First-principles data

[r2SCAN+rVV10] Nb2PtSe6 (#12): elastic stiffness constant C46 = -4.8 GPa